{"compound": "LiF", "space_group": "P63/mmc, #194", "method": "r²SCAN", "remark": "the crystal is unstable", "oxidation potential vs. Li metal [V]": 6.30}
{"compound": "cubic Li3Sb", "method": "r²SCAN", "remark": "the crystal is unstable", "oxidation potential vs. Li metal [V]": 0.93}
{"compound": "wurtzite LiBr", "method": "r²SCAN", "oxidation potential vs. Li metal [V]": 3.49, "onset voltage of reduction relative to lithium [V]": 0.00, "Li capacity of the first oxidation step [mAh/g]": 309, "Q_red (first step, Li uptake) [mAh/g]": 0}